Calculated properties

amorphous InGaZnO4 quenched at 3 K/ps, O atom (bonded to 2 In and 2 Zn at 2.00 to 2.24 Å), undefected host, quenched structure no. 4 by r²SCAN (remark: such values missed their lab check; a learned potential made the glass) -> quadrupole coupling C_Q of ¹⁷O -1.97 MHz, field-gradient asymmetry η 0.81
amorphous In-Ga-Zn oxide (In:Ga:Zn = 2:2:1), O atom (bonded to 1 In and 2 Ga; 3.40 Å from the defect) at interstitial H (charge +1; as a hydroxyl; nearest metals Ga at 2.3 Å, Ga at 2.5 Å, Zn at 2.6 Å, In at 2.7 Å and Zn at 3.2 Å) by HSE06 on r2SCAN geometries (remark: such values missed their lab check; a learned potential made the glass) -> quadrupole coupling C_Q of ¹⁷O -2.60 MHz
amorphous indium-gallium oxide (3:1 In:Ga), O atom (bonded to 2 In and 1 Ga at 1.92 to 2.14 Å), undefected host, quenched structure no. 4 by r2SCAN with semicore states (remark: such values missed their lab check; a learned potential made the glass) -> quadrupole coupling C_Q of ¹⁷O 5.63 MHz
amorphous indium gallium zinc oxide with an atomic ratio of In:Ga:Zn = 5:1:6, O atom (neighbours Zn at 2.00 Å (which has 5 O), In at 2.16 Å (6 O), In at 2.20 Å (6 O), In at 2.21 Å (6 O); 3.61 Å from the defect) at an O vacancy holding one H (charge -1; as H on metal; the missing O was bonded to 4 In; nearest metals In at 1.7 Å, In at 2.2 Å, In at 2.3 Å, In at 2.6 Å and In at 3.7 Å) by r²SCAN (remark: such values missed their lab check; a learned potential made the glass; it may ionize in a larger cell; metals trap two of the electrons, and in HSE06 such forms are almost never as stable as charge +1) -> quadrupole coupling C_Q of ¹⁷O 2.47 MHz, field-gradient asymmetry η 0.03
amorphous In-Zn oxide (In:Zn = 1:5), O atom (bonded to 2 In and 2 Zn; 3.42 Å from the defect) at an O vacancy (charge 0; the missing O was bonded to 3 In; nearest metals In at 1.8 Å, In at 1.9 Å, In at 2.3 Å, Zn at 3.1 Å and Zn at 3.2 Å) by LAK on r2SCAN geometries (remark: such values missed their lab check; a learned potential made the glass) -> quadrupole coupling C_Q of ¹⁷O 3.37 MHz
amorphous Ga2O3, O atom (bonded to 3 Ga; 3.96 Å from the defect) at interstitial H (charge +1; as a hydroxyl; nearest metals Ga at 2.5 Å, Ga at 2.7 Å, Ga at 2.8 Å, Ga at 2.8 Å and Ga at 2.8 Å) by HSE06 on r2SCAN geometries (remark: such values missed their lab check; a learned potential made the glass) -> quadrupole coupling C_Q of ¹⁷O 5.33 MHz
amorphous indium-zinc oxide (5:1 In:Zn), O atom (bonded to 4 In at 2.12 to 2.23 Å), undefected host, quenched structure no. 1 by r2SCAN with semicore states (remark: such values missed their lab check; a learned potential made the glass) -> quadrupole coupling C_Q of ¹⁷O 1.18 MHz
amorphous In-Zn oxide (In:Zn = 1:2), O atom (bonded to 1 In and 2 Zn; 2.60 Å from the defect) at interstitial H (charge -1; as H on metal; nearest metals Zn at 1.6 Å, In at 1.9 Å, Zn at 2.7 Å, Zn at 2.8 Å and Zn at 2.8 Å) by r²SCAN (remark: such values missed their lab check; a learned potential made the glass; the structure isn't a minimum in HSE06; usually not the lowest form at this charge) -> quadrupole coupling C_Q of ¹⁷O 3.33 MHz, field-gradient asymmetry η 0.30
amorphous indium-gallium oxide (1:2 In:Ga), O atom (bonded to 1 In and 2 Ga; 3.46 Å from the defect) at interstitial H (charge -1; as H on metal; nearest metals Ga at 1.5 Å, Ga at 2.2 Å, Ga at 2.8 Å, Ga at 3.1 Å and Ga at 3.7 Å) by r²SCAN (remark: such values missed their lab check; a learned potential made the glass; usually not the lowest form at this charge; includes a lasting rearrangement of the glass) -> quadrupole coupling C_Q of ¹⁷O 5.45 MHz, field-gradient asymmetry η 0.86
amorphous indium gallium zinc oxide with an atomic ratio of In:Ga:Zn = 1:3:2, O atom (bonded to 3 Ga at 1.86 to 1.93 Å), undefected host, quenched structure no. 5 by LAK on r2SCAN geometries (remark: such values missed their lab check; a learned potential made the glass) -> quadrupole coupling C_Q of ¹⁷O 5.34 MHz
amorphous indium gallium zinc oxide with an atomic ratio of In:Ga:Zn = 1:4:1, O atom (bonded to 2 In and 1 Ga; 2.80 Å from the defect) at an O vacancy holding one H (charge -1; as H on metal; the missing O was bonded to 1 In and 2 Ga; nearest metals Ga at 1.4 Å, In at 1.9 Å, Ga at 2.1 Å, In at 3.4 Å and Ga at 3.5 Å) by LAK on r2SCAN geometries (remark: such values missed their lab check; a learned potential made the glass; metals trap two of the electrons, and in HSE06 such forms are almost never as stable as charge +1) -> quadrupole coupling C_Q of ¹⁷O 4.01 MHz
amorphous indium gallium zinc oxide with an atomic ratio of In:Ga:Zn = 1:2:1, O atom (bonded to 2 Ga and 2 Zn at 1.90 to 2.14 Å), undefected host, quenched structure no. 2 by r²SCAN (remark: such values missed their lab check; a learned potential made the glass) -> quadrupole coupling C_Q of ¹⁷O -2.81 MHz, field-gradient asymmetry η 0.66
amorphous indium-gallium oxide (1:1 In:Ga), O atom (bonded to 2 In and 1 Ga at 1.82 to 2.11 Å), undefected host, quenched structure no. 4 by HSE06 on r2SCAN geometries (remark: such values missed their lab check; a learned potential made the glass) -> quadrupole coupling C_Q of ¹⁷O 4.47 MHz
amorphous indium gallium zinc oxide with an atomic ratio of In:Ga:Zn = 2:1:2, O atom (bonded to 1 In, 1 Ga and 2 Zn; 2.90 Å from the defect) (the higher in coupling of 2 such) at an O vacancy (charge 0; the missing O was bonded to 1 In, 1 Ga and 1 Zn; nearest metals Ga at 1.5 Å, Zn at 1.6 Å, In at 2.2 Å, Zn at 3.3 Å and Zn at 3.4 Å) by HSE06 on r2SCAN geometries (remark: such values missed their lab check; a learned potential made the glass) -> quadrupole coupling C_Q of ¹⁷O 3.20 MHz
amorphous gallium-zinc oxide (1:1 Ga:Zn), O atom (bonded to 1 Ga and 3 Zn; 3.28 Å from the defect) at an O vacancy (charge 0; the missing O was bonded to 1 Ga and 2 Zn; nearest metals Ga at 1.4 Å, Zn at 1.6 Å, Zn at 2.2 Å, Ga at 3.1 Å and Ga at 3.5 Å) by HSE06 on r2SCAN geometries (remark: such values missed their lab check; a learned potential made the glass) -> quadrupole coupling C_Q of ¹⁷O -3.40 MHz
amorphous indium gallium zinc oxide with an atomic ratio of In:Ga:Zn = 4:2:3, O atom (bonded to 1 In and 3 Zn at 1.99 to 2.04 Å), undefected host, quenched structure no. 4 by HSE06 on r2SCAN geometries (remark: such values missed their lab check; a learned potential made the glass) -> quadrupole coupling C_Q of ¹⁷O -3.99 MHz
amorphous indium-zinc oxide (1:3 In:Zn), O atom (bonded to 4 Zn; 3.04 Å from the defect) at an O vacancy (charge +2; the missing O was bonded to 2 In and 1 Zn; nearest metals In at 2.3 Å, Zn at 2.3 Å, In at 2.7 Å, Zn at 2.8 Å and Zn at 2.9 Å) by HSE06 on r2SCAN geometries (remark: such values missed their lab check; a learned potential made the glass; the sign means little, as η is near 1) -> quadrupole coupling C_Q of ¹⁷O 3.19 MHz
amorphous indium gallium zinc oxide with an atomic ratio of In:Ga:Zn = 10:1:1, O atom (bonded to 2 In and 1 Ga at 1.84 to 2.26 Å), undefected host, quenched structure no. 4 by r²SCAN (remark: such values missed their lab check; a learned potential made the glass) -> quadrupole coupling C_Q of ¹⁷O 5.41 MHz, field-gradient asymmetry η 0.13
amorphous Ga-Zn oxide (Ga:Zn = 2:1), O atom (bonded to 3 Ga; 2.83 Å from the defect) at interstitial H (charge -1; as H on metal; nearest metals Ga at 1.6 Å, Zn at 1.8 Å, Ga at 2.9 Å, Ga at 3.2 Å and Zn at 3.2 Å) by HSE06 on r2SCAN geometries (remark: such values missed their lab check; a learned potential made the glass; usually not the lowest form at this charge; includes a lasting rearrangement of the glass) -> quadrupole coupling C_Q of ¹⁷O 6.33 MHz
amorphous indium gallium zinc oxide with an atomic ratio of In:Ga:Zn = 4:1:1, O atom (bonded to 3 In and 1 Ga at 2.09 to 2.27 Å), undefected host, quenched structure no. 2 by r2SCAN with semicore states (remark: such values missed their lab check; a learned potential made the glass) -> quadrupole coupling C_Q of ¹⁷O -3.55 MHz
amorphous indium gallium zinc oxide with an atomic ratio of In:Ga:Zn = 1:3:6, O atom (bonded to 1 Ga and 3 Zn; 2.88 Å from the defect) at interstitial H (charge -1; as a hydroxyl; nearest metals Zn at 2.3 Å, Zn at 2.4 Å, Ga at 2.4 Å, Zn at 2.7 Å and Zn at 2.9 Å) by LAK on r2SCAN geometries (remark: such values missed their lab check; a learned potential made the glass; metals trap two of the electrons, and in HSE06 such forms are almost never as stable as charge +1) -> quadrupole coupling C_Q of ¹⁷O 2.76 MHz
amorphous In-Ga-Zn oxide (In:Ga:Zn = 3:2:1), O atom (bonded to 3 In and 1 Ga; 3.95 Å from the defect) at interstitial H (charge -1; as a hydroxyl; nearest metals Ga at 2.4 Å, Zn at 2.6 Å, In at 2.7 Å, Ga at 2.8 Å and In at 2.9 Å) by r²SCAN (remark: such values missed their lab check; a learned potential made the glass; it may ionize in a larger cell; metals trap two of the electrons, and in HSE06 such forms are almost never as stable as charge +1) -> quadrupole coupling C_Q of ¹⁷O 2.46 MHz, field-gradient asymmetry η 0.80
amorphous indium gallium zinc oxide with an atomic ratio of In:Ga:Zn = 3:1:2, O atom (bonded to 1 In and 2 Ga; to 1 In and 3 Ga without the defect; 2.33 Å from the defect) at an O vacancy holding one H (charge -1; as H on metal; the missing O was bonded to 2 In and 1 Ga; nearest metals In at 2.0 Å, In at 2.3 Å, Ga at 2.4 Å, Ga at 3.0 Å and Zn at 3.5 Å) by LAK on r2SCAN geometries (remark: such values missed their lab check; a learned potential made the glass; metals trap two of the electrons, and in HSE06 such forms are almost never as stable as charge +1) -> quadrupole coupling C_Q of ¹⁷O 2.56 MHz
amorphous indium gallium zinc oxide with an atomic ratio of In:Ga:Zn = 2:1:1, O atom (bonded to 2 In, 1 Ga and 1 Zn at 2.03 to 2.15 Å), undefected host, quenched structure no. 1 by r²SCAN (remark: such values missed their lab check; a learned potential made the glass) -> quadrupole coupling C_Q of ¹⁷O 2.69 MHz, field-gradient asymmetry η 0.52
amorphous indium-zinc oxide (1:1 In:Zn), O atom (bonded to 2 In and 1 Zn; 3.38 Å from the defect) at an O vacancy (charge +2; the missing O was bonded to 3 In and 1 Zn; nearest metals Zn at 2.1 Å, In at 2.2 Å, In at 2.5 Å, In at 2.7 Å and Zn at 3.4 Å) by r²SCAN (remark: such values missed their lab check; a learned potential made the glass) -> quadrupole coupling C_Q of ¹⁷O 5.43 MHz, field-gradient asymmetry η 0.61
amorphous Ga-Zn oxide (Ga:Zn = 1:2), O atom (bonded to 4 Zn; 3.08 Å from the defect) at an O vacancy holding one H (charge +1; as H on metal; the missing O was bonded to 4 Zn; nearest metals Zn at 1.8 Å, Zn at 2.0 Å, Zn at 2.5 Å, Zn at 3.0 Å and Ga at 3.0 Å) by r²SCAN (remark: such values missed their lab check; a learned potential made the glass) -> quadrupole coupling C_Q of ¹⁷O -2.25 MHz, field-gradient asymmetry η 0.14
amorphous In2O3, O atom (bonded to 4 In; 3.96 Å from the defect) at interstitial H (charge -1; as H on metal; nearest metals In at 1.9 Å, In at 1.9 Å, In at 2.7 Å, In at 2.7 Å and In at 3.4 Å) by LAK on r2SCAN geometries (remark: such values missed their lab check; a learned potential made the glass; usually not the lowest form at this charge; includes a lasting rearrangement of the glass) -> quadrupole coupling C_Q of ¹⁷O -2.15 MHz
amorphous In-Ga-Zn oxide (In:Ga:Zn = 3:1:1), O atom (bonded to 3 In and 1 Ga; 2.49 Å from the defect) at an O vacancy (charge +2; the missing O was bonded to 3 In; nearest metals In at 2.2 Å, In at 2.2 Å, In at 2.7 Å, In at 3.4 Å and In at 3.6 Å) by r²SCAN (remark: such values missed their lab check; a learned potential made the glass; includes a lasting rearrangement of the glass) -> quadrupole coupling C_Q of ¹⁷O -1.64 MHz, field-gradient asymmetry η 0.41
amorphous indium gallium zinc oxide with an atomic ratio of In:Ga:Zn = 2:1:3, O atom (bonded to 2 In and 1 Ga at 1.82 to 2.17 Å), undefected host, quenched structure no. 2 by r2SCAN with semicore states (remark: such values missed their lab check; a learned potential made the glass) -> quadrupole coupling C_Q of ¹⁷O 4.69 MHz